DFT results

GaSb [F-43m], in biaxial tension in (110), equal strains in the plane, free along its normal
functional: HSE06 on r2SCAN geometries
remark: not checked against measurements; a rough estimate, from a coarse k-mesh
ideal biaxial strength (estimated at r2SCAN's peak strain): 9.43 GPa